Relaxed structures from a DFT study of the reaction O-H* + O-GaMe2* → (O)2GaMe* + CH4 (later ligand exchange; following O-H* + GaMe3 → O-GaMe2* + CH4; the grafted Ga is bonded to two O of the surface) on amorphous InGaZnO4 with 6.9 OH per nm²

They can include metastable forms and reference structures, such as a clean host or a free molecule. Learned potentials proposed many of the starting structures, and made any amorphous part.

A slab (C2Ga13H19In12O55Zn12), relaxed in r2SCAN+rVV10 with the first 49 atoms held:
113
Lattice="10.829 0 0 0.3179 10.7511 0 0 0 27.5" pbc="T T F"
H 6.159 1.301 6.038
H 9.985 6.903 6
O 6.706 1.677 6.732
H 1.832 8.44 6.737
O 10.09 6.826 6.95
O 8.868 9.609 7.05
H 6.772 5.285 7.134
O 2.513 8.651 7.381
H 3.297 10.146 7.561
Zn 3.717 7.121 7.902
Zn 6.086 3.032 8.03
O 6.423 4.947 7.963
O 2.601 5.678 8.016
In 7.698 0.346 8.124
Zn 0.766 6.134 8.088
Ga 9.493 8.29 8.071
O 3.888 10.652 8.162
O 5.386 7.717 8.442
O 4.489 2.702 9.114
O 0.259 7.92 9.051
O 1.716 3.176 9.243
Zn 1.709 9.127 9.236
Ga 4.83 9.322 9.173
O 7.258 2.042 9.269
In 2.622 1.39 9.402
H 9.552 5.044 9.396
O 10.501 5.272 9.447
O 8.415 7.617 9.45
O 6.345 10.305 9.376
In 3.377 4.463 9.578
In 6.727 6.307 9.645
O 9.246 10.39 9.787
O 0.994 0.127 9.881
O 3.435 8.629 10.243
In 5.629 1.426 10.6
O 8.09 4.944 10.619
O 4.987 5.459 10.582
Ga 10.218 0.599 10.681
O 9.913 2.411 10.734
Zn 8.079 2.971 10.749
In 10.23 7.105 10.838
In 7.68 9.351 10.783
In 0.573 3.853 10.89
O 3.678 0.929 11.12
O 2.184 5.177 11.183
Zn 4.381 7.155 11.381
O 6.287 7.765 11.385
O 6.467 2.804 11.964
Zn 2.419 8.978 11.968
O 0.56 8.514 11.879
O 6.582 0.079 11.978
O 1.541 2.329 12.212
O 10.413 5.547 12.203
Zn 5.681 4.583 12.284
Ga 8.691 4.986 12.438
O 8.758 8.316 12.437
O 9.987 0.353 12.529
Ga 2.928 1.219 12.853
O 3.271 7.334 12.895
Ga 7.111 7.546 13.085
Ga 10.247 9.342 13.063
O 8.913 3.308 13.169
O 7.185 5.722 13.207
In 2.256 5.443 13.293
O 3.022 10.149 13.305
In 10.767 2.19 13.545
In 6.536 1.279 13.6
O 4.248 4.644 13.633
O 4.43 1.695 13.889
O 5.976 8.496 14.151
Zn 4.086 8.578 14.158
O 0.965 4.088 14.48
O 1.572 1.291 14.729
Ga 4.765 3.306 14.746
O 10.768 9.598 14.809
O 1.299 6.605 14.881
Zn 1.839 10.164 14.943
O 6.601 2.972 14.976
Ga 8.39 3.407 14.978
O 7.374 0.054 15.083
O 9.651 2.114 15.405
H 1.849 7.251 15.365
O 9.117 4.995 15.469
O 8.306 7.995 15.515
Ga 6.93 9.211 15.567
Zn 9.171 0.327 15.735
O 2.921 8.743 15.743
Ga 0.192 5.373 15.852
In 1.64 2.761 16.131
O 3.757 3.244 16.311
Zn 10.224 8.456 16.281
Ga 8.417 6.395 16.469
H 3.487 8.928 16.506
H 3.914 3.954 16.944
O 5.746 9.166 16.948
O 10.198 6.726 16.98
O 0.934 4.37 17.216
O 10.121 10.149 17.322
O 6.932 5.979 17.374
H 5.82 9.921 17.539
H 6.419 6.775 17.556
H 0.43 1.039 17.807
H 8.832 2.634 17.762
O 1.033 1.788 17.928
H 9.61 10.161 18.136
H 8.571 4.166 18.611
C 9.1 3.211 18.652
Ga 0.218 3.439 18.747
H 8.724 2.676 19.528
H 2.402 3.77 20.004
C 1.351 3.888 20.27
H 1.192 4.924 20.575
H 1.144 3.247 21.128

A slab (CGa13H15In12O55Zn12), relaxed in r2SCAN+rVV10 with the first 49 atoms held:
108
Lattice="10.829 0 0 0.3179 10.7511 0 0 0 27.5" pbc="T T F"
H 6.159 1.301 6.038
H 9.985 6.903 6
O 6.706 1.677 6.732
H 1.832 8.44 6.737
O 10.09 6.826 6.95
O 8.868 9.609 7.05
H 6.772 5.285 7.134
O 2.513 8.651 7.381
H 3.297 10.146 7.561
Zn 3.717 7.121 7.902
Zn 6.086 3.032 8.03
O 6.423 4.947 7.963
O 2.601 5.678 8.016
In 7.698 0.346 8.124
Zn 0.766 6.134 8.088
Ga 9.493 8.29 8.071
O 3.888 10.652 8.162
O 5.386 7.717 8.442
O 4.489 2.702 9.114
O 0.259 7.92 9.051
O 1.716 3.176 9.243
Zn 1.709 9.127 9.236
Ga 4.83 9.322 9.173
O 7.258 2.042 9.269
In 2.622 1.39 9.402
H 9.552 5.044 9.396
O 10.501 5.272 9.447
O 8.415 7.617 9.45
O 6.345 10.305 9.376
In 3.377 4.463 9.578
In 6.727 6.307 9.645
O 9.246 10.39 9.787
O 0.994 0.127 9.881
O 3.435 8.629 10.243
In 5.629 1.426 10.6
O 8.09 4.944 10.619
O 4.987 5.459 10.582
Ga 10.218 0.599 10.681
O 9.913 2.411 10.734
Zn 8.079 2.971 10.749
In 10.23 7.105 10.838
In 7.68 9.351 10.783
In 0.573 3.853 10.89
O 3.678 0.929 11.12
O 2.184 5.177 11.183
Zn 4.381 7.155 11.381
O 6.287 7.765 11.385
O 6.467 2.804 11.964
Zn 2.419 8.978 11.968
O 0.569 8.507 11.88
O 6.576 0.072 11.973
O 1.552 2.357 12.123
O 10.382 5.56 12.204
Zn 5.707 4.571 12.277
Ga 8.681 4.967 12.438
O 8.771 8.333 12.429
O 9.966 0.371 12.521
Ga 2.906 1.201 12.865
O 3.261 7.298 12.912
Ga 10.27 9.366 13.047
Ga 7.14 7.537 13.076
O 8.897 3.306 13.23
O 7.202 5.717 13.23
In 2.39 5.353 13.295
O 3.058 10.105 13.327
In 10.771 2.222 13.467
In 6.522 1.248 13.605
O 4.319 4.558 13.62
O 4.441 1.631 13.908
Zn 4.133 8.592 14.121
O 6.028 8.469 14.186
O 0.871 4.185 14.34
O 1.632 1.348 14.473
Ga 4.71 3.229 14.814
O 10.861 9.609 14.774
O 7.462 0.001 15.039
O 6.586 2.89 15.035
Ga 8.38 3.294 15.036
Zn 1.937 10.243 15.127
O 9.76 2.076 15.434
O 8.417 7.888 15.436
O 2.256 6.075 15.488
H 2.474 7.031 15.639
Ga 7.065 9.147 15.561
Zn 9.257 0.28 15.712
O 9.1 4.792 15.745
O 3.009 8.663 15.742
Ga 0.213 5.123 15.818
In 1.624 2.398 16.208
O 3.568 3.386 16.24
Zn 10.341 8.408 16.161
Ga 8.565 6.376 16.517
H 3.527 8.848 16.536
O 10.463 6.645 16.729
O 1.535 0.475 17.009
Ga 2.883 4.985 16.972
O 6.077 9.055 17.085
O 1.156 4.168 17.153
O 10.031 9.99 17.311
H 0.752 0.224 17.521
H 6.064 9.874 17.586
O 7.287 6.291 17.753
H 6.81 7.134 17.781
H 9.412 9.914 18.041
H 4.895 5.732 18.288
H 3.651 6.997 18.294
C 3.825 5.924 18.369
H 3.473 5.582 19.342
